free pair of neutral hydrogen and arsenic atoms, lowest-energy spin-unrestricted solution found by scalar-relativistic r2SCAN → S² expectation value at an internuclear distance of 0.6 Å 2.01, S² expectation value at an internuclear distance of 0.7 Å 2.01, S² expectation value at an internuclear distance of 0.8 Å 2.01, S² expectation value at an internuclear distance of 0.9 Å 2.01, S² expectation value at an internuclear distance of 1 Å 2.01, S² expectation value at an internuclear distance of 1.1 Å 2.01
SiH3 adsorbed on the α-cristobalite SiO2 (101) surface with 2.4 OSiMe3 nm⁻² and 2.4 OH nm⁻², 0.61 intact molecules per nm² by r2SCAN+rVV10 (remark: not checked against measurements; distant slab atoms move, so it may depend on the cell's size; one of several forms of this termination; at best metastable, as a reacted form is lower in r2SCAN+rVV10) → electronic adsorption energy ΔE_ads, exothermic negative -0.18 eV
Σ31 (651)[-111] symmetric tilt grain boundary in fcc Cu by LAK + Landauer transport (remark: the same calculation in r2SCAN missed its lab check) → Sharvin-corrected specific resistance 0.0949 fΩ m², mean probability of electron backscattering at the interface 9.94 %, conductance per area from the Landauer formula 1.048 ×10¹⁵ S/m²
the reaction NbI2* + H* → NbI* + HI* on Si-terminated NbSi2(10-12) by harmonic transition-state theory on RPBE//rev-vdW-DF2 (remark: the surface itself rearranges; a lower path, on which other bonds change too, may exist) → log10 k_fwd (s⁻¹ per site, unit coverages) at 200 °C -7.4, log10 k_fwd (s⁻¹ per site, unit coverages) at 300 °C -3.7, log10 k_fwd (s⁻¹ per site, unit coverages) at 400 °C -1.1, common logarithm of the rate constant of the back reaction in s⁻¹ per site, at 300 °C and unit coverages 6.1
glassy InGaZnO4, O atom (bonded to 1 In and 2 Ga; 2.67 Å from the defect) at an O vacancy holding one H (charge +1; as H on metal; the missing O was bonded to 1 In, 1 Ga and 1 Zn; nearest metals Zn at 2.0 Å, Ga at 2.0 Å, In at 2.5 Å, Ga at 2.7 Å and Ga at 3.1 Å) by HSE06 on r2SCAN geometries (remark: such values missed their lab check; a learned potential made the glass) → ¹⁷O NMR quadrupolar coupling parameter C_Q 5.67 MHz
vanadium aluminum carbide V2AlC [P63/mmc], point defect Cu_Al by DFT (r2SCAN) (remark: not checked against measurements) → solution energy of Cu relative to bulk Cu and bulk Al 0.99 eV
third intermediate in the aqueous cleavage of the Si-O bond of SiF3-OSi(OH)3 (a cluster model of SiO2) by water (helped by NH4⁺), 3 further explicit waters, etchant at 1 mol/L, associative path; at this point: adduct by B3LYP-D4/C-PCM → interatomic distance r(Si-O) for the bond to the departing group 1.857 angstrom
wurtzite AlN [P63mc], B on Al's site next to a vacancy of Al, in the lowest form on its migration path by DFT (PBEsol) (remark: a rival form or path lies close; not checked against measurements) → ΔV_rel (q = -3, E_F = E_V) -3.9 Å3, relaxation volume at charge -3, Fermi level at the bottom of the conduction band -23.7 Å3
adsorbate-free Cu2O(111), ordered monolayer of the phosphonic acid C12H11O3P (R-PO(OH)2 → RPO3H* + H*, R = biphenyl-4-yl, H* on a surface anion) by r2SCAN+rVV10 on rev-vdW-DF2 geometries (remark: not checked against measurements; a non-stoichiometric surface may be more stable; a small difference, which magnifies errors; at one density or more, not every molecule is bonded to the surface; at one density or more, protons moved, so the layer isn't quite the equation's product; at one density or more, includes a rearrangement of the surface) → ΔE per added molecule (3.23 → 4.84 molecules/nm², ΔE < 0 favorable) -2.4 eV
clean monoclinic HfO2(-111), ordered monolayer of the phosphonic acid C6H7O3P (R-PO(OH)2 → RPO3H* + H*, R = phenyl, H* on a surface anion), molecular coverage 4.58 nm⁻², 2 per periodic cell by r2SCAN+rVV10 on rev-vdW-DF2 geometries (remark: not checked against measurements; a proton has passed between the heads, so the equation gives their average form) → per-molecule reaction energy ΔE_r (from the uncoated surface and gaseous reactant, ΔE_r < 0 favorable) -3.16 eV
Si-doped stepped Mo(321) (one dopant atom on the Mo site 0.7 Å below the surface) by r2SCAN+rVV10 on rescaled rev-vdW-DF2 geometries (remark: the same calculation in rev-vdW-DF2 missed its lab check on pure metals) → substitution energy of Si for Mo relative to bulk Si and bulk Mo -1.61 eV, seg. energy (ref. like site at depth 4.0 Å, negative favors this site) -1.20 eV
amorphous In-Ga-Zn oxide (In:Ga:Zn = 3:1:2), In atom (bonded to 5 O at 2.04 to 2.25 Å), defect-free, quenched sample 4 by DFT (r2SCAN) (remark: such values missed their lab check, which had only other elements; a learned potential made the glass) → ¹¹⁵In nuclear quadrupole coupling constant (C_Q) 198 MHz, EFG asymmetry parameter η 0.78
Ta [Im-3m], free-standing 0.75 nm diameter [111] nanowire, 7 atoms per repeat by DFT (r2SCAN) (remark: magnetic here, unlike the bulk, perhaps spuriously; functionals differ widely on its moments) → maximum atomic magnetic moment 0.30 Bohr magnetons, min. on-site moment μ_min (negative if antiparallel to μ_max) -0.30 Bohr magnetons, net magnetic moment per 7-atom cell (sum of atomic moments) 0.00 Bohr magnetons
V_N defect in the interface region of Al2O3 on Al0.25Ga0.75N(0001), 6.1 Å deep in Al0.25Ga0.75N from interface 2, the N-polar (000-1) face of Al0.25Ga0.75N in contact with Al2O3, coordinated by 1 Al and 3 Ga by hybrid DFT (HSE06) (remark: one site in one model) → integrated spin density in charge state +3 0.00 Bohr magnetons, shortest Ga–Ga internuclear distance across the vacancy with defect charge q = +3 3.88 angstrom
amorphous 3:1:1 indium-gallium-zinc oxide, O atom (bonded to 3 In and 1 Zn; 3.88 Å from the defect) at interstitial H (charge -1; as H on metal; nearest metals Ga at 1.6 Å, Ga at 2.1 Å, Ga at 3.1 Å, In at 3.2 Å and In at 3.2 Å) by LAK on r2SCAN geometries (remark: such values missed their lab check; a learned potential made the glass; usually not the lowest form at this charge) → ¹⁷O NMR quadrupolar coupling parameter C_Q 3.72 MHz
wurtzite GaN [P63mc], N_i-Al_Ga associate, charge +1, spin 1, about Cs symmetry, nucleus: Ga with 4 N at 1.96 Å, 2.92 Å from the atom with the most spin by hybrid DFT (HSE06) (remark: the isotropic part lacks core polarization) → smallest-magnitude principal value of the ⁶⁹Ga hyperfine tensor -7.28 MHz, intermediate-magnitude principal value of the ⁶⁹Ga hyperfine tensor -9.06 MHz, gallium-69 hyperfine parameter along the principal axis of strongest coupling -9.18 MHz
free-standing (112) slab of tetragonal (P42/nmc) Hf0.5Zr0.5O2 with 8 cation layers, indices based on a 3.6 × 3.6 × 5.2 Å unit cell, alternating Hf/Zr layers, 3 NH substituted for O per 37 Å² on each side by PBEsol on r2SCAN+rVV10 geometries (remark: not checked against measurements) → surface formation energy (mean of both faces, relative to the crystal and free NH3 and H2O at 0 K) 2.63 J m-2, energy measured from bulk monoclinic (P21/c) and reservoirs of free NH3 and H2O at 0 K 857.8 meV per cation, E(parent bulk) − E(monoclinic P21/c bulk) 106.6 meV per cation
amorphous Al2O3 surface with an OH density of 7.2 nm⁻², reaction O-H* + Ru(EtCp)(dmpd) → O-Ru(EtCp)* + Hdmpd (Ru(EtCp)(dmpd) = (2,4-dimethylpentadienyl)(ethylcyclopentadienyl)ruthenium), simulation cell cross-section 1.11 nm² by rev-vdW-DF2//r2SCAN+rVV10 (remark: not checked against measurements; one patch of a glass that a learned potential made; the slab has a lower form) → ΔE_rxn (separated reactants → adsorbed products) -0.22 eV, energy of the separated products relative to the separated reactants 0.86 eV, by-product desorption energy 1.07 eV
product complex of the gas-phase ligand exchange Mo(CH2CHCH2)Cp(CO)2 + AlH3 → MoHCp(CO)2 + AlH2(CH2CHCH2), spin singlet by ωB97X-D3(BJ) → r_Al–C (bond formed during the reaction) 1.97 angstrom, Al–C Mayer BO (bond made in the reaction) 1.06
Ru–OH bond cleavage in adsorbed Ru(OH), giving Ru* + OH*, on Ru(10-15) by optB88-vdW//rev-vdW-DF2 (remark: this method puts whole depositions too far uphill) → reaction energy for separately adsorbed reactants and products -0.10 eV
gas-phase dissociative ionization e⁻ + HfCl2(NMe2)2 → HfCl(NMe2)2 + Cl⁺ + 2 e⁻ by B2GP-PLYP-D3(BJ)//ωB97X-D3(BJ) (remark: not checked against measurements) → E_th (thermochemical, 0 K) 18.42 eV
free pair of neutral lithium and rhodium atoms, lowest-lying state found, measured from the free-atom dissociation limit by scalar-relativistic CCSD(T) (remark: not checked against measurements) → potential energy of interaction with the atoms 1.4 Å apart 2.387 eV, potential energy of interaction with the atoms 1.5 Å apart 1.340 eV, potential energy of interaction with the atoms 1.6 Å apart 0.426 eV, potential energy of interaction with the atoms 1.8 Å apart -0.760 eV, potential energy of interaction with the atoms 2 Å apart -1.494 eV
SiF3I(ads) → SiF3(ads) + I(ads) on NiSi(111) with mixed Ni/Si termination by rev-vdW-DF2 (remark: this method missed its lab check) → activation energy (E_a) relative to the adsorbed reactant state 0.33 eV, apparent activation barrier, referenced to the gas-phase reactant -0.07 eV
Mn substituting for Si at the coincidence interface of C54 TiSi2(001) with Si-terminated 3C-SiC(111), most stable site, one solute atom per 0.59 nm², matched at 3:7 surface cells, rotated by 10.7°, SiC strained by 1.6% and 1%, with a the shortest axis and c the longest by DFT (r2SCAN) (remark: an idealized interface, with no sites tried inside the SiC) → nearest Si neighbor distance of the Mn solute 2.32 angstrom, nearest Ti neighbor distance of the Mn solute 2.50 angstrom, atoms-in-molecules (AIM) charge of the Mn solute atom 0.02 e, local magnetic moment of the Mn solute from Hirshfeld analysis 1.84 Bohr magnetons, Voronoi volume V_V of solute Mn 13.8 Å3
gas-phase conversion of In(CH3)3 to In(NH2NH)(CH3)2 via protonolysis by N2H4 with release of CH4 by transition-state theory with Eckart tunneling on PBE0-D3(BJ)//ωB97X-D3(BJ) (remark: the same calculation in ωB97M-V missed its lab check on rates) → log10 of the bimolecular rate constant in cm³/(molecule·s) at 100 °C (high-pressure limit) -22.1, log10 of the bimolecular rate constant in cm³/(molecule·s) at 200 °C (high-pressure limit) -20.5, log10 of the bimolecular rate constant in cm³/(molecule·s) at 300 °C (high-pressure limit) -19.4, log10 of the bimolecular rate constant in cm³/(molecule·s) at 400 °C (high-pressure limit) -18.6
free-standing (011) slab of polar orthorhombic (Pca21) ZrO2 with 12 cation layers, polar axis ∥ c, H2O adsorbed on both sides (3 per side per 38 Å² cell), the positive side losing 1 H⁺ per cell to the negative side by r2SCAN+rVV10 (remark: not checked against measurements) → polar displacement at the film center normalized to the bulk value (along the bulk polar direction) 104 %, magnitude of the lateral cation–anion polar displacement at the film's mid-thickness 0.206 angstrom, mid-slab polar offset of cations from anions in the direction of the positive surface 0.219 angstrom
polar orthorhombic ZrO2 with Ge substituting for 6.25% of the cations, (001) layer, 0% biaxial strain, one quasi-random Zr30Ge2O64 structure, lowest polarization-inversion path found with no constraint on the path, 32 formula units by DFT (PBEsol) (remark: not checked against measurements) → barrier height for polarization switching 9.4 meV per formula unit
Si44N62H26 supercell representing amorphous SiN:H with 20 at% H, reaction Si-N + H2 → Si-H + H-N of one molecule with one Si-N bond, attack on the Si of an SiN4 unit at one 1.88 Å bond chosen for a low saddle point, leaving N shared by 3 Si at 119° and 129° to that bond by PBE0-D3(BJ) on r2SCAN+rVV10 geometries (remark: the same calculation in r2SCAN+rVV10 missed its lab check on reaction energies; the glass is a bond-switching model; counted from a lower form of the glass) → ΔE_r with respect to the isolated gas molecule and the empty glass host (exothermic if < 0) -0.90 eV
adsorbate-free Ir (111) facet, C atom (bonded to 3 H and C) of intact adsorbed EtCOOH, surface concentration Γ = 0.98 nm⁻² by RPBE ΔSCF on r2SCAN+rVV10 geometries (remark: its lab check passed, but had no case like this; the hole is probably overscreened in this small cell) → BE(C 1s) relative to the Fermi edge with single-line experimental calibration 285.39 eV
reaction TiI4(g) + 3/5 [AlI3]2(g) + 7/2 H2(g) → TiAl(s) + 1/5 AlI3(g) + 7 HI(g) by ωB97M(2) with measured sublimation enthalpies and rev-vdW-DF2's formation energy of the solid (remark: the same calculation in ωB97M-V missed its lab check) → enthalpy of reaction at 298 K 6.86 eV
amorphous 1:1:4 indium-gallium-zinc oxide, O atom (bonded to 1 Ga and 2 Zn; 2.79 Å from the defect) at an O vacancy holding one H (charge -1; as H on metal; the missing O was bonded to 2 Ga and 1 Zn; nearest metals Ga at 1.8 Å, Zn at 1.9 Å, Ga at 2.7 Å, Ga at 3.1 Å and Ga at 3.4 Å) by HSE06 on r2SCAN geometries (remark: such values missed their lab check; a learned potential made the glass; it may ionize in a larger cell; metals trap two of the electrons, and in HSE06 such forms are almost never as stable as charge +1) → ¹⁷O NMR quadrupolar coupling parameter C_Q -4.19 MHz
lanthanum- and gadolinium-doped Pca2_1 HfO2 with the two dopants on 3.12% and 3.12% of the cation sites respectively and 1.56% of the O sites vacant for charge compensation, unstressed, one Hf30LaGdO63 special quasi-random structure, single-domain, long axis labelled 1, positive 3 along the polarization relative to the fluorite parent phase by r2SCAN+rVV10 (remark: not checked against measurements) → C11 386 GPa, C22 380 GPa, C33 378 GPa, C23 123 GPa, C13 115 GPa, C12 148 GPa